First-principles data

r2SCAN meta-GGA predicts that tetragonal Y₅IrS₄ (space group No. 139) has a 4d orbital population per Y atom (occupied states) of 2.1, a 5d orbital population per Ir atom (occupied states) of 8.2, an occupied Ir 5d band centre relative to EF of -2.60 eV, a 3p orbital population per S atom (occupied states) of 4.7 and an occupied S 3p band centre relative to EF of -5.29 eV.
r2SCAN meta-GGA predicts that orthorhombic MgWB₄ (space group No. 71) has a 5d orbital population per W atom (occupied states) of 4.9, an occupied W 5d band centre relative to EF of -4.10 eV, a 2p orbital population per B atom (occupied states) of 2.7 and an occupied B 2p band centre relative to EF of -5.59 eV.
r2SCAN meta-GGA gives hexagonal PdAuAl (space group No. 189) a 4d orbital population per Pd atom (occupied states) of 9.4, an occupied Pd 4d band centre relative to EF of -3.45 eV, a 5d orbital population per Au atom (occupied states) of 9.6, an occupied Au 5d band centre relative to EF of -5.22 eV, a 3p orbital population per Al atom (occupied states) of 2.3 and an occupied Al 3p band centre relative to EF of -4.23 eV.
r2SCAN+rVV10 gives orthorhombic K₂CdI₂Br₂ (space group No. 40) a 4p orbital population per Br atom (occupied states) of 5.7 and an occupied Br 4p band center relative to the valence band maximum of -1.30 eV.
r2SCAN meta-GGA predicts that tetragonal ordered Sr₀.₂Ca₀.₈Pd (space group No. 123) has a 4d orbital population per Pd atom (occupied states) of 9.7 and an occupied Pd 4d band centre relative to EF of -2.58 eV.
r2SCAN+rVV10 predicts that tetragonal C₈H₂₄O₄P₂S (space group No. 137) has a 2p orbital population per C atom (occupied states) of 3.5, an occupied C 2p band center relative to the valence band maximum of -5.45 eV, a 1s orbital population per H atom (occupied states) of 0.6, an occupied H 1s band center relative to the valence band maximum of -5.68 eV, a 3p orbital population per P atom (occupied states) of 1.8 and an occupied P 3p band center relative to the valence band maximum of -5.13 eV.
r2SCAN meta-GGA predicts that Cd5(BO3)3Cl (space group Cm) has a 4d orbital population per Cd atom (occupied states) of 10, an occupied Cd 4d band center relative to the valence band maximum of -6.55 eV, a 2p orbital population per B atom (occupied states) of 1.0, an occupied B 2p band center relative to the valence band maximum of -4.40 eV, a 2p orbital population per O atom (occupied states) of 5.1 and an occupied O 2p band center relative to the valence band maximum of -2.81 eV.
r2SCAN meta-GGA predicts that Ba2YPd4Sn3 (space group P-4m2) has a 5s orbital population per Sn atom (occupied states) of 1.5, an occupied Sn 5s band centre relative to EF of -7.46 eV, a 5p orbital population per Sn atom (occupied states) of 3.1 and an occupied Sn 5p band centre relative to EF of -2.42 eV.
r2SCAN meta-GGA predicts that tetragonal Sc₄SiS₃ (space group No. 139) has a 3d orbital population per Sc atom (occupied states) of 1.9, an occupied Sc 3d band centre relative to EF of -3.39 eV, a 3p orbital population per Si atom (occupied states) of 3.4, an occupied Si 3p band centre relative to EF of -2.34 eV, a 3p orbital population per S atom (occupied states) of 4.8 and an occupied S 3p band centre relative to EF of -5.29 eV.
r2SCAN meta-GGA gives EuGa2(SeO3)4 (space group P2/m) a 5d orbital population per Eu atom (occupied states) of 0.7, an occupied Eu 5d band center relative to the valence band maximum of -6.87 eV, a 4f orbital population per Eu atom (occupied states) of 6.9, an occupied Eu 4f band center relative to the valence band maximum of -0.14 eV, a 4s orbital population per Ga atom (occupied states) of 0.5 and an occupied Ga 4s band center relative to the valence band maximum of -10.66 eV.
r2SCAN meta-GGA gives Cs2BaCeO4 (space group P2/m) a 4f orbital population per Ce atom (occupied states) of 0.9, an occupied Ce 4f band center relative to the valence band maximum of -0.67 eV, a 2p orbital population per O atom (occupied states) of 5.0 and an occupied O 2p band center relative to the valence band maximum of -1.06 eV.
r2SCAN meta-GGA gives rhombohedral Rb₂Cd₃ZnF₁₂ (space group No. 166) a 4p orbital population per Rb atom (occupied states) of 6.0, an occupied Rb 4p band centre relative to EF of -7.94 eV, a 4d orbital population per Cd atom (occupied states) of 9.8, an occupied Cd 4d band centre relative to EF of -5.29 eV, a 3d orbital population per Zn atom (occupied states) of 9.7 and an occupied Zn 3d band centre relative to EF of -4.39 eV.
r2SCAN+U predicts that triclinic SrVMoO₆ (space group No. 1) has a 3d orbital population per V atom (occupied states) of 2.9, an occupied V 3d band center relative to the valence band maximum of -3.66 eV, a 4d orbital population per Mo atom (occupied states) of 3.2, an occupied Mo 4d band center relative to the valence band maximum of -5.91 eV, a 2p orbital population per O atom (occupied states) of 4.9 and an occupied O 2p band center relative to the valence band maximum of -3.90 eV.
r2SCAN+rVV10 predicts that triclinic VP₂O₄Cl₇ (space group No. 2) has a 3p orbital population per Cl atom (occupied states) of 5.2 and an occupied Cl 3p band center relative to the valence band maximum of -2.03 eV.
r2SCAN meta-GGA predicts that monoclinic Ga₄NbO₈ (space group No. 12) has a 4s orbital population per Ga atom (occupied states) of 0.5, an occupied Ga 4s band center relative to the valence band maximum of -9.22 eV, a 4p orbital population per Ga atom (occupied states) of 0.7, an occupied Ga 4p band center relative to the valence band maximum of -7.05 eV, a 4d orbital population per Nb atom (occupied states) of 2.8 and an occupied Nb 4d band center relative to the valence band maximum of -5.22 eV.
r2SCAN+rVV10 gives monoclinic Sb₂P₄O₁₃ (space group No. 15) a 5s orbital population per Sb atom (occupied states) of 1.7, an occupied Sb 5s band center relative to the valence band maximum of -5.19 eV, a 5p orbital population per Sb atom (occupied states) of 1.3, an occupied Sb 5p band center relative to the valence band maximum of -4.59 eV, a 3p orbital population per P atom (occupied states) of 1.1 and an occupied P 3p band center relative to the valence band maximum of -6.09 eV.